- rhombohedral CO2 (carbon dioxide) [R-3m, no. 166]: PBEsol+D3(BJ) calculated Eg 6.75 eV
- cubic Cs2HgSe [Fm-3m, no. 225]: GGA-PBEsol lowest zone-center optical phonon frequency (negative if imaginary) 38.10 1/cm, average high-frequency dielectric constant 6.724, static refractive index n(0) averaged over directions 2.593, refractive index difference ne − no 0.000
- Cu6SnTeSe4S4 [Imm2]: PET-MAD-S 1.6 (machine-learned potential) lowest zone-center optical phonon frequency (negative if imaginary) -36.67 1/cm
- tetragonal ordered Ga0.2Al0.8As [I-4m2, no. 119]: SCAN0 calculated Eg 2.83 eV